Calculated properties

Formula; Space group; Case; Functional; Remark; Result
Ba6 N2 P1; C2/m; (010) surface, slab thickness = 8.2 Å; DFT (r2SCAN); -; density of states within about 0.2 eV of the Fermi level 0.367 states/eV per atom
Mg4 S1 Se3 Te1 Zn1; P1; -; DFT (PBEsol); -; volume 25.8 Å³/atom
Y2Co2Ga; Cmmm; (100) surface, 5.6 Å film; DFT (r2SCAN); doubtful; work function 3.52 eV
CaLa2RhS2O4; P-1; -; DFT (PBEsol); -; volume 16.5 Å³/atom
antifluorite K₂ReBr₆; Fm3̄m; -; DFT (PBEsol); not the ground state; "Poisson's ratio (Hill average) 0.292; longitudinal speed of sound in a polycrystal 2.305 km/s; transverse speed of sound in a polycrystal 1.250 km/s; elastic Debye temperature 132.8 K"
Fe1 Pt5; P4/mmm; (101) surface, slab thickness = 8.0 Å; DFT (r2SCAN); -; work function 5.27 eV
Sr2Zn7Al; P-4m2; -; r2SCAN+rVV10; -; density of states within about 0.4 eV of the Fermi level 0.434 states/eV per atom
CsGaSe2; C2/c; neutral Ga vacancy, 32-atom cell, from the pure elements; r2SCAN+D3(BJ); -; formation energy 3.93 eV
rutile IrO₂; -; (100) surface, slab thickness = 11.2 Å; DFT (LDA); doubtful: it includes the strain energy of another functional's geometry; surface energy 2.58 J/m2
LiNbO3-type ZnSnO₃; R3c; Re incorporated on the Zn sublattice, 1 of 8 replaced; DFT (PBEsol); -; substitution energy 3.49 eV
Ir1 Zr1; Cmcm; (001) surface, slab thickness = 6.5 Å; DFT (PBEsol); -; density of states within about 0.2 eV of the Fermi level 0.662 states/eV per atom
Mn1 Ta1 Ti1; I4mm; (110) surface, slab thickness = 10.7 Å; hybrid DFT (HSE06); -; calculated band gap 0.00 eV
YMnSiN; -; (100) film, about 7 Å thick (on the ordered crystal's own axes), with Ni for the outermost Mn; HISS; -; largest spin moment on one atom 3.128 μB
Lu2 O7 Zr2; C2/m; (110) surface, slab thickness = 16.3 Å; r2SCAN+rVV10; -; electron affinity 2.95 eV
MgLa2Y; C2/m; (100) surface, 7.8 Å film; HISS; -; calculated band gap 0.00 eV
kesterite-type Cu₂ZnSnS₄; -; Ga incorporated on the Cu sublattice (site 1 of 2), 1 of 10 replaced; hybrid DFT (HSE06); doubtful: it includes the strain energy of another functional's geometry; substitution energy 1.98 eV